Ba2Au7Ga [P-4m2, No. 115] / hybrid DFT (HSE06) / calculated band gap: 0.0 eV
Cu2TeS [P-4m2, No. 115] / hybrid DFT (HSE06) / calculated band gap: 0.0 eV
Cs2Cu3VF12 [C2/m] / hybrid DFT (HSE06) / calculated band gap: 3.3 eV
Mg2FeSbO6 [P21/m, No. 11] / r²SCAN+U / calculated band gap: 2.8 eV